Compound, System, Theory, Remark, Smallest-magnitude principal component of A(²⁷Al) [MHz], Aluminum-27 A-tensor principal value ranked second by magnitude [MHz], ²⁷Al principal hyperfine constant Aii (largest in magnitude) [MHz]
AlN, "carbon atom occupying a nitrogen lattice site, charge 0, spin 1/2, about Cs symmetry, nucleus: Al with 3 N at 1.87 to 1.92 Å and 1 C at 1.95 Å, 1.95 Å from the atom with the most spin, mean of 2 alike", HSE06, the isotropic part lacks core polarization, 5.08, -11.3, -12.4
corundum (Al2O3), "aluminum interstitial, charge +2, spin 1/2, about C3 symmetry, nucleus: Al with 3 O at 1.77 Å and 1 Al at 2.25 Å, with the most spin", HSE06, this charge is never the stable one; the isotropic part lacks core polarization, 1274, 1274, 1418